Simulation summary

1. single W atom adsorbed on Ti(0001) at a biaxial strain of −3%: transition-state theory on RPBE (remark: not checked against measurements; functionals disagree on its spin; the clean slab's structure differs between functionals; the prefactor is assumed, and may be tenfold off; only a scale, as the barrier is under 3 kT) hopping rate per path in the easiest direction at 400 °C 7.7e+11 s⁻¹
2. isolated Cu adatom on Al(111) with 25% Sn in the top layer: transition-state theory on RPBE with r²SCAN+rVV10's prefactor (remark: not checked against measurements; the adatom is metastable, as it's lower once it enters or rearranges the surface; the added element's arrangement is assumed) hopping rate per path in the easiest direction at 25 °C 3600 s⁻¹, hopping rate per path in the easiest direction at 100 °C 230000 s⁻¹, hopping rate per path in the easiest direction at 250 °C 2.7e+07 s⁻¹, hopping rate per path in the easiest direction at 400 °C 3.8e+08 s⁻¹
3. single Co atom adsorbed on Ag(111) at a biaxial strain of −1.5%: transition-state theory on PBEsol with r²SCAN+rVV10's prefactor (remark: not checked against measurements; only a scale, as the barrier is under 3 kT) hopping rate per path in the easiest direction at 25 °C 1.5e+11 s⁻¹, hopping rate per path in the easiest direction at 100 °C 2.6e+11 s⁻¹, hopping rate per path in the easiest direction at 250 °C 4.7e+11 s⁻¹, hopping rate per path in the easiest direction at 400 °C 6.6e+11 s⁻¹
4. a single H adatom on Ru(10-10): transition-state theory on r²SCAN+rVV10 with PBEsol's prefactor (remark: this method missed its lab check on barriers; the slab's magnetism may be an artefact; only a scale, as the barrier is under 3 kT) hopping rate per path in the easiest direction at 400 °C 8.7e+11 s⁻¹
5. isolated Zr atom adsorbed on the bare Ta termination of θ-TaN(0001): transition-state theory on rev-vdW-DF2 (remark: the same calculation in r2SCAN+rVV10 missed its lab check on barriers) hopping rate per path in the easiest direction at 25 °C 9.7e+08 s⁻¹, hopping rate per path in the easiest direction at 100 °C 4.5e+09 s⁻¹, hopping rate per path in the easiest direction at 250 °C 2.6e+10 s⁻¹, hopping rate per path in the easiest direction at 400 °C 6.9e+10 s⁻¹
6. Sn adatom on Pt(111): transition-state theory on r²SCAN+rVV10 (remark: this method missed its lab check on barriers; the program warned about an electronic state) hopping rate per path in the easiest direction at 25 °C 1.1e+09 s⁻¹, hopping rate per path in the easiest direction at 100 °C 4.8e+09 s⁻¹, hopping rate per path in the easiest direction at 250 °C 2.6e+10 s⁻¹, hopping rate per path in the easiest direction at 400 °C 6.7e+10 s⁻¹
7. isolated Co adatom on graphene under 3% biaxial tensile strain: transition-state theory on r²SCAN+rVV10 (remark: this method missed its lab check on barriers; assumes that the spin changes freely along the path) hopping rate per path in the easiest direction at 25 °C 3.9e+10 s⁻¹, hopping rate per path in the easiest direction at 100 °C 1.2e+11 s⁻¹, hopping rate per path in the easiest direction at 250 °C 4.7e+11 s⁻¹
8. single Mo atom adsorbed on Au(111) at a biaxial strain of −3%: transition-state theory on PBEsol with r²SCAN+rVV10's prefactor (remark: not checked against measurements; the adatom is metastable, as it's lower once it enters or rearranges the surface; only a scale, as the barrier is under 3 kT) hopping rate per path in the easiest direction at 25 °C 2.7e+11 s⁻¹, hopping rate per path in the easiest direction at 100 °C 4e+11 s⁻¹, hopping rate per path in the easiest direction at 250 °C 6.1e+11 s⁻¹, hopping rate per path in the easiest direction at 400 °C 7.7e+11 s⁻¹
9. W adatom on Ta(100): transition-state theory on r²SCAN+rVV10 (remark: this method missed its lab check on barriers) hopping rate per path in the easiest direction at 25 °C 1.3e-13 s⁻¹, hopping rate per path in the easiest direction at 100 °C 1.6e-08 s⁻¹, hopping rate per path in the easiest direction at 250 °C 0.010 s⁻¹, hopping rate per path in the easiest direction at 400 °C 17 s⁻¹
10. single Ag adatom on uncoated NiAl(110): transition-state theory on rev-vdW-DF2 with r²SCAN+rVV10's prefactor (remark: the same calculation in r2SCAN+rVV10 missed its lab check on barriers) hopping rate per path in the easiest direction at 25 °C 3.8e+07 s⁻¹, hopping rate per path in the easiest direction at 100 °C 3.2e+08 s⁻¹, hopping rate per path in the easiest direction at 250 °C 3.7e+09 s⁻¹, hopping rate per path in the easiest direction at 400 °C 1.4e+10 s⁻¹
11. Zn adatom on Rh(110): transition-state theory on PBEsol (remark: the same calculation in r2SCAN+rVV10 missed its lab check on barriers) hopping rate per path in the easiest direction at 25 °C 1.7e+06 s⁻¹, hopping rate per path in the easiest direction at 100 °C 2.9e+07 s⁻¹, hopping rate per path in the easiest direction at 250 °C 7.1e+08 s⁻¹, hopping rate per path in the easiest direction at 400 °C 4.3e+09 s⁻¹
12. single Pt adatom on monolayer h-BN under 3% of biaxial tension: transition-state theory on r²SCAN+rVV10 (remark: this method missed its lab check on barriers) hopping rate per path in the easiest direction at 25 °C 1.4 s⁻¹, hopping rate per path in the easiest direction at 100 °C 370 s⁻¹, hopping rate per path in the easiest direction at 250 °C 220000 s⁻¹, hopping rate per path in the easiest direction at 400 °C 7.4e+06 s⁻¹
13. Ag adatom on Hf(0001): transition-state theory on r²SCAN+rVV10 with PBEsol's prefactor (remark: this method missed its lab check on barriers; the slab's magnetism may be an artefact) hopping rate per path in the easiest direction at 25 °C 1.8e+10 s⁻¹, hopping rate per path in the easiest direction at 100 °C 4.3e+10 s⁻¹
14. a single Ge adatom on bare TiC(100): transition-state theory on RPBE with r²SCAN+rVV10's prefactor (remark: the same calculation in r2SCAN+rVV10 missed its lab check on barriers; only a scale, as the barrier is under 3 kT) hopping rate per path in the easiest direction at 250 °C 1.1e+11 s⁻¹, hopping rate per path in the easiest direction at 400 °C 1.9e+11 s⁻¹
15. a single H adatom on monolayer WS2: transition-state theory on rev-vdW-DF2 with r²SCAN+rVV10's prefactor (remark: the same calculation in r2SCAN+rVV10 missed its lab check on barriers) hopping rate per path in the easiest direction at 25 °C 1.6e+10 s⁻¹, hopping rate per path in the easiest direction at 100 °C 6.7e+10 s⁻¹, hopping rate per path in the easiest direction at 250 °C 3.7e+11 s⁻¹, hopping rate per path in the easiest direction at 400 °C 1e+12 s⁻¹
16. Zr adatom on Mg(0001): transition-state theory on r²SCAN+rVV10 (remark: this method missed its lab check on barriers) hopping rate per path in the easiest direction at 25 °C 4.2e+10 s⁻¹
17. single adsorbed titanium atom on (0001)-oriented cobalt strained 1.5% in biaxial tension: transition-state theory on r²SCAN+rVV10 with RPBE's prefactor (remark: not checked against measurements; only a scale, as the barrier is under 3 kT) hopping rate per path in the easiest direction at 250 °C 1.7e+11 s⁻¹, hopping rate per path in the easiest direction at 400 °C 3.2e+11 s⁻¹
18. a single Sn adatom on monolayer MoTe2: transition-state theory on r²SCAN+rVV10 (remark: this method missed its lab check on barriers; a lower route may have been missed; functionals disagree on its spin; the prefactor is assumed, and may be tenfold off) hopping rate per path in the easiest direction at 25 °C 2.6e+10 s⁻¹, hopping rate per path in the easiest direction at 100 °C 9.7e+10 s⁻¹, hopping rate per path in the easiest direction at 250 °C 4.8e+11 s⁻¹
19. isolated Na adatom on clean m-ZrO2(-111): transition-state theory on r²SCAN+rVV10 (remark: this method missed its lab check on barriers) hopping rate per path in the easiest direction at 25 °C 13000 s⁻¹, hopping rate per path in the easiest direction at 100 °C 680000 s⁻¹, hopping rate per path in the easiest direction at 250 °C 6.2e+07 s⁻¹, hopping rate per path in the easiest direction at 400 °C 7.5e+08 s⁻¹
20. Cu adatom on monolayer WSe2, biaxial tensile strain ε = 3%, single-adatom limit: transition-state theory on r²SCAN+rVV10 (remark: this method missed its lab check on barriers) hopping rate per path in the easiest direction at 25 °C 4.8e+07 s⁻¹, hopping rate per path in the easiest direction at 100 °C 4.9e+08 s⁻¹, hopping rate per path in the easiest direction at 250 °C 6.9e+09 s⁻¹, hopping rate per path in the easiest direction at 400 °C 3e+10 s⁻¹
21. Ir adatom on Mo(100): transition-state theory on r²SCAN+rVV10 with PBEsol's prefactor (remark: this method missed its lab check on barriers; the slab's magnetism may be an artefact) hopping rate per path in the easiest direction at 25 °C 3.9e-10 s⁻¹, hopping rate per path in the easiest direction at 100 °C 9e-06 s⁻¹, hopping rate per path in the easiest direction at 250 °C 0.85 s⁻¹, hopping rate per path in the easiest direction at 400 °C 490 s⁻¹
22. Pb adatom on Cu(110): transition-state theory on r²SCAN+rVV10 (remark: this method missed its lab check on barriers) hopping rate per path in the easiest direction at 25 °C 2.9e+08 s⁻¹, hopping rate per path in the easiest direction at 100 °C 1.5e+09 s⁻¹, hopping rate per path in the easiest direction at 250 °C 1e+10 s⁻¹, hopping rate per path in the easiest direction at 400 °C 2.8e+10 s⁻¹
23. isolated Ag adatom on the clean, W-terminated WC(0001) surface: transition-state theory on RPBE with r²SCAN+rVV10's prefactor (remark: the same calculation in r2SCAN+rVV10 missed its lab check on barriers) hopping rate per path in the easiest direction at 25 °C 1.8e+10 s⁻¹, hopping rate per path in the easiest direction at 100 °C 4.3e+10 s⁻¹
24. isolated Sn adatom on the clean, Ti-terminated TiN(111) surface: transition-state theory on r²SCAN+rVV10 with rev-vdW-DF2's prefactor (remark: this method missed its lab check on barriers; the program warned about an electronic state; the slab's magnetism may be an artefact) hopping rate per path in the easiest direction at 25 °C 1.3e+10 s⁻¹, hopping rate per path in the easiest direction at 100 °C 3.4e+10 s⁻¹